DFT results

At the LAK ΔSCF on r2SCAN geometries level, an O atom (neighbours In at 2.06 Å (which has 6 O), In at 2.14 Å (5 O), In at 2.16 Å (6 O), In at 2.42 Å (6 O)) in amorphous InGaZnO4 of low density (5.53 g/cm³) (defect-free, quenched sample 4) (remark: not checked against measurements; a learned potential made the glass) shows an O 1s BE shift vs. mean O BE of the defect-free film of -0.33 eV.
At the HSE06 ΔSCF level, an O atom (bonded to 2 Si at 1.61 to 1.63 Å with an angle of 170°; 1.4 Å into the amorphous SiO2 from the interface) in a stack of amorphous SiO2 on β-Ga2O3(-201) (remark: atoms' shifts narrowly missed their lab check; one small model of the interface; includes this model's interface dipole) shows an O 1s XPS chemical shift from the mean line in the interior of the β-Ga2O3 layer of 1.45 eV.
At the LAK ΔSCF on r2SCAN geometries level, an O atom (neighbours Zn at 1.87 Å (which has 3 O), In at 2.17 Å (6 O), In at 2.20 Å (5 O), In at 2.25 Å (5 O); 2.56 Å from the defect) at an O vacancy (charge +2; the missing O was bonded to 2 In, 1 Ga and 1 Zn; nearest metals In at 2.4 Å, In at 2.5 Å, Zn at 2.6 Å, Ga at 2.8 Å and Zn at 2.9 Å) in a-In–Ga–Zn–O with cation ratio In:Ga:Zn = 2:1:3 (remark: not checked against measurements; a learned potential made the glass; without the cell's charged background, about 0.2 eV higher per unit of positive charge) shows an O 1s BE shift vs. mean O BE of the defect-free film of 0.83 eV.
According to PBEsol ΔSCF on HSE06 geometries, an O atom (bonded to 1 Al at 1.85 Å and 3 Zr at 2.07 to 2.52 Å; 0.6 Å into the amorphous ZrO2 from the interface) in a stack of a-ZrO2/a-Al2O3 stack (remark: atoms' shifts narrowly missed their lab check; one small model of the interface) has an oxygen 1s binding energy minus its average over the interior of the amorphous ZrO2 layer of 0.54 eV, an initial-state (IS) term of the O 1s core-level shift (CLS) with the mean line inside the amorphous ZrO2 taken as zero of 0.16 eV and a final-state contribution to the O 1s core-level shift relative to the mean line inside the amorphous ZrO2 of 0.38 eV.
According to r2SCAN ΔSCF on HSE06 geometries, an added O atom (bonded to 1 C at 1.41 Å and 2 Si at 1.79 Å; 0.8 Å into the 4H-SiC from the interface at the C face (000-1) of 4H-SiC) at interstitial O (charge +1; spin moment 1 μB; 0.8 Å into the 4H-SiC from the interface at the C face (000-1) of 4H-SiC) in a stack of nitrided SiO2 on the 4H-SiC{0001} faces (remark: atoms' shifts narrowly missed their lab check; one small model of the interface; the mean of any spin-split line; a lower structure may be missing; includes this model's interface dipole) has an O 1s XPS peak shift toward higher binding energy from the average position inside the amorphous SiO2 before the defect is introduced of 2.36 eV.
At the HSE06 ΔSCF on r2SCAN geometries level, substitutional N on the O site in monoclinic gallia (charge -1, on the O site with 4 Ga at 1.87 to 2.07 Å, atom: O with 4 Ga at 1.84 to 2.15 Å, 2.7 Å from the defect) (remark: such values missed their lab check) shows an O 1s XPS chemical shift vs. the equivalent site in the defect-free crystal of -0.71 eV and an O 1s core-level shift with respect to the site-averaged pristine bulk value of -0.61 eV.
At the PBEsol ΔSCF on r2SCAN geometries level, a pair made of a H interstitial defect and substitutional Hf on the Si site in low quartz (silicon dioxide) (charge +1, atom: O with 1 H at 1.00 Å, 1 Si at 1.71 Å and 1 Hf at 2.09 Å, 1.0 Å from the defect) (remark: such values missed their lab check) shows an O 1s binding energy shift with respect to the pristine bulk of 2.93 eV.
According to r2SCAN ΔSCF, the O atom (of those within 4 Å) whose 1s level changes most at an O vacancy holding one H (charge -1; with two electrons trapped on metals) in amorphous In-Ga-Zn oxide (In:Ga:Zn = 1:2:1) (remark: not checked against measurements; a learned potential made the glass; without the cell's charged background, about 0.2 eV higher per unit of positive charge; some sites may ionize in a larger cell; some sites aren't minima in HSE06; some sites include a lasting rearrangement of the glass; most sites are probably less stable than at charge +1) has a ΔE_B(O 1s) relative to the O average in the defect-free film (mean of 12 sites) of -0.28 eV, a shift in O 1s core-electron binding energy (ΔCEBE) from the O average of the film without defects, minimum of 12 sites of -0.95 eV and a maximum ΔE_B(O 1s) over 12 sites, referenced to the mean for O in the defect-free film of 0.31 eV.
At the r2SCAN ΔSCF level, a N interstitial defect in sapphire (aluminium oxide) (charge +3, atom: O with 1 N at 1.43 Å and 2 Al at 1.94 to 1.97 Å, 1.4 Å from the defect) (remark: such values missed their lab check; metastable, as the same atoms form a lower defect) shows an O 1s binding energy shift with respect to the pristine bulk of 4.00 eV, an O 1s BE shift due to initial-state effects, relative to the perfect lattice of 4.52 eV and a final-state contribution to the O 1s core-level shift relative to the perfect crystal of -0.52 eV.
According to PBEsol ΔSCF on r2SCAN+rVV10 geometries, an O atom (in C4H10AlO; bonded to C and Al, and to Si of the surface) of reacted AlMe2(OiPr) (split into C4H10AlO (on Si) and CH3 (on Si)) on bare Si(100) p(2×2) surface with tilted dimers (adsorbed at a surface density of 0.85 × 10¹⁴ per cm²) (remark: not checked against measurements; other products may be lower) has a BE(O 1s) − BE(O 1s of O bonded to C and Al in AlMe2(OiPr) gas) of 1.23 eV.
According to r2SCAN ΔSCF on HSE06 geometries, an O atom (bonded to 3 Hf at 2.05 to 2.11 Å; 4.0 Å from the defect's centre; 3.9 Å into the amorphous HfO2 from the interface) at an O vacancy (charge +2; 5.8 Å into the amorphous HfO2 from the interface) in a stack of a-HfO2/a-InGa3Zn2O8 stack (remark: atoms' shifts narrowly missed their lab check; one small model of the interface; includes this model's interface dipole) has an O 1s XPS peak shift toward higher binding energy from the average position inside the amorphous InGa3Zn2O8 before the defect is introduced of -0.68 eV.
At the r2SCAN ΔSCF level, an O atom (of a hydroxyl; neighbours In at 2.18 Å (which has 6 O), In at 2.22 Å (6 O), In at 2.38 Å (7 O); H at 0.980 Å; 0.98 Å from the defect) at interstitial H (charge +1; as a hydroxyl; nearest metals In at 2.6 Å, In at 2.7 Å, In at 2.7 Å, In at 3.0 Å and Ga at 3.0 Å) in amorphous InGaO_x (In/Ga = 1/1) (remark: a learned potential made the glass; includes a lasting rearrangement of the glass; without the cell's charged background, about 0.2 eV higher per unit of positive charge) shows an O 1s BE shift vs. mean O BE of the defect-free film of 1.69 eV.
According to r2SCAN ΔSCF on HSE06 geometries, an O atom (bonded to 1 Ga at 1.92 Å, 1 In at 2.17 Å and 2 Zn at 2.21 to 2.29 Å; 6.4 Å into the amorphous InGaZn4O7 from the interface) in a stack of a-Al2O3/a-InGaZn4O7 stack (remark: atoms' shifts narrowly missed their lab check; one small model of the interface) has an oxygen 1s binding energy minus its average over the interior of the amorphous InGaZn4O7 layer of 0.31 eV.
According to HSE06 ΔSCF on r2SCAN geometries, an O atom (neighbours Zn at 1.97 Å (which has 4 O), Zn at 2.04 Å (5 O), In at 2.11 Å (5 O), In at 2.18 Å (6 O)) in a-In–Ga–Zn–O with cation ratio In:Ga:Zn = 2:1:2 (defect-free quenched configuration #4) (remark: not checked against measurements; a learned potential made the glass) has an O 1s BE shift vs. mean O BE of the defect-free film of 0.14 eV.
At the PBEsol ΔSCF on r2SCAN geometries level, a pair made of an O interstitial defect and substitutional O on the C site in 4H-carborundum (4H polytype, charge +2, on the C site with 4 Si at 1.88 to 1.90 Å, atom: O with 1 C at 1.46 Å and 1 Si at 1.60 Å, part of the defect) (remark: such values missed their lab check) shows an O 1s core-level binding energy shift relative to substitutional O on the C site in charge state +2 of -0.68 eV.
According to LAK ΔSCF on r2SCAN geometries, an O atom (neighbours Ga at 1.87 Å (which has 4 O), Zn at 2.06 Å (4 O), In at 2.16 Å (6 O), In at 2.26 Å (5 O)) in amorphous In-Ga-Zn oxide (In:Ga:Zn = 5:1:6) (defect-free, quenched sample 2) (remark: not checked against measurements; a learned potential made the glass) has an O 1s BE shift vs. mean O BE of the defect-free film of 0.03 eV.
At the r2SCAN ΔSCF level, an O atom (bonded to 1 W at 2.00 Å and 3 Zr at 2.12 to 2.44 Å; 1.9 Å into the orthorhombic Hf0.5Zr0.5O2 from the electrode's outer plane that the polarization points away from) in a stack of metal–insulator–metal stack of o-Hf0.5Zr0.5O2 with W(001) as both electrodes (remark: atoms' shifts narrowly missed their lab check; one small model of the interface; the shift's zero is unsure by a few tenths of an eV) shows an O 1s binding energy minus its mean in orthorhombic Hf0.5Zr0.5O2 at a distance of 3 to 5.5 Å from the metal of -0.37 eV.
According to HSE06 ΔSCF on r2SCAN geometries, substitutional Pb on the Zn site in zinc(II) oxide (charge 0, atom: O with 3 Zn at 1.96 Å and 1 Pb at 2.35 Å, 2.4 Å from the defect) (remark: such values missed their lab check) has an O 1s binding energy shift with respect to the pristine bulk of -0.56 eV.
According to PBEsol ΔSCF on HSE06 geometries, an O atom (bonded to 1 H at 0.96 Å and 2 Al at 1.89 to 1.99 Å; bonded to the added H; 2.6 Å into the amorphous Al2O3 from the interface) at interstitial H (charge +1; 1.9 Å into the amorphous Al2O3 from the interface) in a stack of amorphous HfO2 on amorphous Al2O3 (remark: atoms' shifts narrowly missed their lab check; one small model of the interface; the band offset between the layers probably has the wrong sign) has an O 1s XPS peak shift toward higher binding energy from the average position inside the amorphous HfO2 before the defect is introduced of 3.07 eV, an initial-state contribution to the O 1s core-level shift relative to the mean line position inside defect-free amorphous HfO2 of 1.76 eV and a screening contribution to the O 1s binding-energy shift with respect to the average inside the a-HfO2 without the defect of 1.31 eV.
According to r2SCAN ΔSCF on r2SCAN+rVV10 geometries, an O atom (in CH3O3S; bonded to S) of reacted MeSO3H (split into CH3O3S (on Hf) and H (on O)) on OH-terminated amorphous HfO2 (6.7 OH nm⁻²) (adsorbed at a surface density of 0.84 × 10¹⁴ per cm²) (remark: not checked against measurements; one small patch, and a learned potential made the glass; other products may be lower) has an O 1s binding energy shift relative to O bonded to S in gas-phase methanesulfonic acid of -2.17 eV, an initial-state part of the O 1s shift (relative to O bonded to S in gaseous MeSO3H) of -0.69 eV and a final-state (screening) part of the O 1s shift (relative to O bonded to S in gaseous MeSO3H) of -1.48 eV.
At the PBEsol ΔSCF on HSE06 geometries level, an O atom (bonded to 2 Hf at 2.08 to 2.23 Å and 2 Zr at 2.14 to 2.27 Å; 2.6 Å from the defect's centre; 5.1 Å into the orthorhombic Hf0.5Zr0.5O2 from the interface) at an O vacancy (charge +2; 5.7 Å into the orthorhombic Hf0.5Zr0.5O2 from the interface) in a stack of orthorhombic Hf0.5Zr0.5O2(100) on amorphous SiO2 (remark: atoms' shifts narrowly missed their lab check; one small model of the interface; the alloy is an ordered stand-in; atoms move off their sites; the defect has rebonded away from its first site) shows a ΔE_B(O 1s) relative to the same atom in the defect-free system of 0.35 eV, an O 1s core-level shift in the initial-state approximation, with respect to the same atom in the absence of the defect of 0.35 eV and a final-state (screening) contribution to the O 1s binding energy shift relative to the same atom in the defect-free structure of 0.00 eV.
According to HSE06 ΔSCF on r2SCAN+rVV10 geometries, an O atom (bonded to Mo) of intact adsorbed MoO2Cl2 on clean monoclinic ZrO2(-111) surface (adsorbed at a surface density of 0.75 × 10¹⁴ per cm²) (remark: not checked against measurements; at best metastable, as a reacted form is lower) has an O 1s core-electron binding energy shift (ΔCEBE) relative to O bound to Mo in an isolated MoO2Cl2 molecule of -2.41 eV.
According to PBEsol ΔSCF on HSE06 geometries, an O atom (bonded to 2 Si at 1.64 Å with an angle of 122°; 2.6 Å from the defect's centre; 2.6 Å into the amorphous SiO2 from the interface) at an O vacancy (charge 0; 2.2 Å into the amorphous SiO2 from the interface) in a stack of SiO2 on Si(111) (remark: atoms' shifts narrowly missed their lab check; one small model of the interface) has a ΔE_B(O 1s) relative to the same atom in the defect-free system of -0.35 eV, an O 1s core-level shift in the initial-state approximation, with respect to the same atom in the absence of the defect of -0.10 eV and a final-state (screening) contribution to the O 1s binding energy shift relative to the same atom in the defect-free structure of -0.25 eV.
At the r2SCAN ΔSCF level, an O atom (of a hydroxyl; neighbours Zn at 2.10 Å (which has 4 O), In at 2.21 Å (5 O), In at 2.28 Å (5 O); H at 1.007 Å; 1.01 Å from the defect) at interstitial H (charge +1; as a hydroxyl; nearest metals Ga at 2.5 Å, Zn at 2.6 Å, In at 2.7 Å, Zn at 2.8 Å and In at 3.0 Å) in amorphous In-Ga-Zn oxide (In:Ga:Zn = 2:1:1) (remark: a learned potential made the glass; includes a lasting rearrangement of the glass; without the cell's charged background, about 0.2 eV higher per unit of positive charge) shows an O 1s BE shift vs. mean O BE of the defect-free film of 1.12 eV.
At the PBEsol ΔSCF on HSE06 geometries level, an O atom (bonded to 3 Al at 1.78 to 1.82 Å; 0.4 Å into the amorphous Al2O3 from the interface) in a stack of a-Al2O3/a-Si3N4 stack (remark: atoms' shifts narrowly missed their lab check; one small model of the interface) shows an oxygen 1s binding energy minus its average over the interior of the amorphous Al2O3 layer of -0.20 eV, an initial-state (IS) term of the O 1s core-level shift (CLS) with the mean line inside the amorphous Al2O3 taken as zero of -0.05 eV and a final-state contribution to the O 1s core-level shift relative to the mean line inside the amorphous Al2O3 of -0.15 eV.
At the LAK ΔSCF on r2SCAN geometries level, an O atom (bonded to 2 Ti at 1.93 to 2.07 Å and 1 Zr at 2.13 Å; 2.0 Å into the monoclinic ZrO2(010) from the electrode's outer plane) in a stack of monoclinic ZrO2(010) between TiN(001) electrodes with 5.5 more O per nm² (remark: atoms' shifts narrowly missed their lab check; one small model of the interface; the shift's zero is unsure by a few tenths of an eV) shows a ΔBE(O 1s) vs. the mean in monoclinic ZrO2(010) at 3–5.5 Å from the metal of -0.79 eV.
At the r2SCAN ΔSCF on HSE06 geometries level, an O atom (bonded to 3 Hf at 1.97 to 2.09 Å; 3.8 Å from the defect's centre; 3.2 Å into the amorphous HfO2 from the interface) at an O vacancy (charge +1; spin moment 1 μB; 5.5 Å into the amorphous HfO2 from the interface) in a stack of a-HfO2/a-SiO2 stack (remark: atoms' shifts narrowly missed their lab check; one small model of the interface; the mean of any spin-split line) shows an O 1s XPS peak shift toward higher binding energy from the average position inside the amorphous HfO2 before the defect is introduced of -0.08 eV.
At the LAK ΔSCF on r2SCAN geometries level, an O atom (bonded to 3 Hf at 2.00 to 2.08 Å; 3.1 Å from the defect's centre; 4.4 Å into the monoclinic HfO2(010) from the electrode's outer plane) at interstitial O (1.7 Å into the monoclinic HfO2(010) from the electrode's outer plane) in a stack of TiN(001)/m-HfO2(010)/TiN(001) stack with 3.7 extra O atoms per nm² (remark: atoms' shifts narrowly missed their lab check; one small model of the interface; includes a wider rearrangement of the stack) shows a ΔE_B(O 1s) relative to the same atom in the defect-free system of 0.28 eV.
According to HSE06 ΔSCF on r2SCAN geometries, an O atom (neighbours In at 2.13 Å (which has 6 O), In at 2.16 Å (4 O), In at 2.20 Å (5 O), In at 2.57 Å (6 O); 2.88 Å from the defect) at an O vacancy holding one H (charge -1; as H on metal; the missing O was bonded to 3 In; nearest metals In at 2.0 Å, In at 2.0 Å, In at 2.2 Å, In at 3.3 Å and In at 3.8 Å) in amorphous InZnO_x (In/Zn = 2/1) (remark: not checked against measurements; a learned potential made the glass; the structure isn't a minimum in HSE06; it may ionize in a larger cell; metals trap two of the electrons, and in HSE06 such forms are almost never as stable as charge +1; includes a lasting rearrangement of the glass; without the cell's charged background, about 0.2 eV higher per unit of positive charge) has an O 1s BE shift vs. mean O BE of the defect-free film of 0.01 eV.
According to HSE06 ΔSCF, an O atom (bonded to 1 Si at 1.65 Å and 2 Al at 1.84 to 1.94 Å; 0.7 Å into the amorphous SiO2 from the SiO2/Al2O3 interface nearest the channel's upper face) in a stack of Al2O3/SiO2 on Si(001) (remark: atoms' shifts narrowly missed their lab check; one small model of the interface) has a shift in oxygen 1s binding energy from the average for atoms inside the amorphous SiO2 layer atop the channel of 0.85 eV.